Calculated properties

With PBE0-D3(BJ)/SMD//B3LYP-D4 with no outer waters and a literature proton hydration energy, we obtain for the acid dissociation [MoO2(C3H2O4)(OH)(H2O)]⁻ ⇌ [MoO3(C3H2O4)(H2O)]²⁻ + H⁺ in aqueous solution (ligand, in any protonation state: malonate) (remark: the same calculation in ωB97M-V/SMD missed its lab check; the method's mean absolute error on like measurements is 4.1 log units) a pKa at 25 °C of 7.5.
With HSE06, we obtain for vacancy-compensated La-doped Pca2₁ Hf0.75Zr0.25O2, La on 6.25% of cation sites and vacancies on 1.56% of O sites (stress-free, Hf23Zr7La2O63 SQS supercell, one configuration) (remark: not checked against measurements) a mean optical permittivity of 4.45.
With r2SCAN, we obtain for an O atom (neighbours Zn at 2.06 Å (which has 4 O), Zn at 2.06 Å (4 O), In at 2.17 Å (5 O), In at 2.19 Å (5 O); 2.94 Å from the defect) at an O vacancy holding one H (charge 0; as H on metal; the missing O was bonded to 3 In and 1 Ga; nearest metals Ga at 2.2 Å, In at 2.4 Å, In at 2.5 Å, In at 2.6 Å and Zn at 3.1 Å) in amorphous In-Ga-Zn oxide (In:Ga:Zn = 1:2:1) (remark: not checked against measurements; a learned potential made the glass; it may ionize in a larger cell; this form is never the stable one in HSE06) an isotropic ¹⁷O hyperfine coupling of -105 MHz, a principal ¹⁷O hyperfine value (smallest in size) of -90.0 MHz, a principal ¹⁷O hyperfine value (middle in size) of -91.0 MHz and a principal ¹⁷O hyperfine value (largest in size) of -134 MHz.
Calculations on monoclinic (P21/c) HfO2 with Mg on 3.12% of the cation sites and compensating vacancies on 1.56% of the O sites (clamped to the polar phase's (111) plane at +1% biaxial strain, in its own lowest orientation, one quasi-random Hf31MgO63 cell) with PBEsol (remark: not checked against measurements) yield a shortest edge of the pseudocubic cell of 4.912 Å, a middle edge of the pseudocubic cell of 5.063 Å and a longest edge of the pseudocubic cell of 5.277 Å.
Calculations on B interstitial in a stack of monoclinic ZrO2(010) between two TiN(001) electrodes with 5.5 more O per nm² (distance to the outermost electrode plane 1.2 Å, interface 1, sheet density 9.2×10¹³ cm⁻²) with HSE06 (remark: one site in one model; includes a wider rearrangement of the stack; not checked against measurements) yield a formation energy at the electrode's Fermi level (against α-rhombohedral B) of -1.61 eV.
Calculations on a neutral In atom interacting with a neutral I atom in vacuum (lowest-energy state found, ratio of the interatomic potential to the unscreened nuclear repulsion) with scalar-relativistic r2SCAN (remark: not checked against measurements) yield a screening function (0.35 Å apart) of 0.0888, a screening function (0.4 Å apart) of 0.0709, a screening function (0.45 Å apart) of 0.0579, a screening function (0.5 Å apart) of 0.0477, a screening function (0.6 Å apart) of 0.0324 and a screening function (0.7 Å apart) of 0.0222.
Calculations on a 6-atom Sb cluster on α-cristobalite SiO2(101) with 4.9 single silanols per nm² (unreacted with the surface) with HSE06+D3(BJ)//r2SCAN+rVV10 (remark: the same calculation in r2SCAN+rVV10 missed its lab check; the flat form isn't level) yield an energy of the heaped or upright form less the flat-lying form of -2.06 eV.
With r2SCAN on HSE06 geometries, we obtain for a defect pair of a vacancy on the C sublattice and a Mg substitutional on Si in 4H-silicon carbide (4H polytype, charge +1, spin 1/2, on the hexagonal site of Si and the quasi-cubic site of C, about C1 symmetry, nucleus: C with 4 Si at 1.88 to 1.89 Å, 2.91 Å from the atom with the most spin, the 3rd highest in isotropic coupling's size of 3 such) (remark: in a test radical the isotropic part was over 25% off the all-electron value) an isotropic ¹³C hyperfine coupling a of 14.1 MHz and an axial ¹³C hyperfine coupling b (A∥ = a + 2b) of 6.19 MHz.
Calculations on Si3Ge:Sb (P-4m2, 12.5% of Ge sites, [Sb] = 1.5×10²¹ cm⁻³) (chemically ordered alloy, periodic neutral impurities, r2SCAN lattice of the undoped host, spin-orbit coupling neglected) with HSE06 on r2SCAN geometries (remark: not checked against measurements) yield an energy of the conduction valley at 0.33 of the way from Γ to Z relative to the band edge (undoped host) of 0.180 eV and a change on doping in the energy of the conduction valley at 0.33 of the way from Γ to Z relative to the band edge of 0.132 eV.
Calculations on PtAl [No. 198] with r2SCAN (remark: not checked against measurements) yield a bulk ballistic conductance per area at 300 K (along [100]) of 0.202 ×10¹⁵ S/m².
With harmonic transition-state theory on optB88-vdW//rev-vdW-DF2, we obtain for Ti(CH3)(ads) + H(ads) → Ti(ads) + CH4(ads) on Al-terminated Al3Ti(110) (remark: the same calculation in rev-vdW-DF2 missed its lab check on barriers; the saddle is only one stage's, and another may be higher; DFT didn't follow the whole path) a log10 of the forward rate constant in s⁻¹ (200 °C, per site at unit coverages) of 8.9, a log10 of the forward rate constant in s⁻¹ (300 °C, per site at unit coverages) of 9.7, a log10 of the forward rate constant in s⁻¹ (400 °C, per site at unit coverages) of 10.3 and a log10 of the backward rate constant in s⁻¹ (300 °C, per site at unit coverages) of 8.4.
With r2SCAN on r2SCAN+rVV10 geometries, we obtain for a polar o-phase (Pca21) ZrO2 (001) film with 6 layers of metal ions and vacuum on both sides (polar axis along c, uptake of 2 HCl per face per 27 Å² cell, face polarity as cut) (remark: not checked against measurements; the film left that phase as it relaxed, and what it became depends on the search; sensitive to the arrangement of H) a vacuum level at the polarization's positive face minus that at its negative face of -0.01 eV.
Calculations on a Zn atom (bonded to 4 O; 3.30 Å from the defect) at interstitial H (charge -1; as a hydroxyl; nearest metals Zn at 2.4 Å, In at 2.5 Å, Zn at 2.7 Å, Zn at 2.7 Å and In at 2.9 Å) in amorphous mixed oxide of indium, gallium and zinc in the atomic proportions 2:1:2 with r2SCAN (remark: not checked against measurements; a learned potential made the glass; metals trap two of the electrons, and in HSE06 such forms are almost never as stable as charge +1; includes a lasting rearrangement of the glass; without the cell's charged background, about 0.2 eV higher per unit of positive charge; with the core hole its sign may differ) yield an initial-state Zn 1s binding-energy shift (relative to its element's mean in the defect-free film) of 0.60 eV and an initial-state Zn 1s binding-energy shift (relative to the same atom without the defect) of 0.17 eV.
Calculations on Al-substituted rutile TiO2 (16-f.u. supercell, 2 Al_Ti, 1 oxygen vacancy) (single stress-free SQS cell, Cm, axes as in undistorted rutile, a ≤ b) with PBEsol on r2SCAN+rVV10 geometries (remark: this method missed its lab check) yield an optical permittivity along a of 6.36, an optical permittivity along b of 6.36 and an optical permittivity along c of 7.51.
With harmonic transition-state theory on r2SCAN+rVV10//rev-vdW-DF2, we obtain for the reaction Ir(EtCp)(chd)* → Ir(chd)* + (EtCp)* on Ir(211) (chd: 1,3-cyclohexadiene) (remark: the same calculation in rev-vdW-DF2 missed its lab check on barriers) a log10 of the forward rate constant in s⁻¹ (200 °C) of 11.9, a log10 of the forward rate constant in s⁻¹ (300 °C) of 12.1, a log10 of the forward rate constant in s⁻¹ (400 °C) of 12.3, a log10 of the backward rate constant in s⁻¹ (300 °C, per site at unit coverages) of -0.8 and a log10 of the reaction probability per collision from the gas (300 °C) of 0.0.
With a collision-limit estimate on r2SCAN-D4//PBE0-D3(BJ), we obtain for the gas-phase reaction InH3(NH3) → InH3 + NH3 (remark: not checked against measurements) a log10 of an upper bound on the high-pressure rate constant in s⁻¹ (200 °C) of 7.9, a log10 of an upper bound on the high-pressure rate constant in s⁻¹ (300 °C) of 9.3 and a log10 of an upper bound on the high-pressure rate constant in s⁻¹ (400 °C) of 10.3.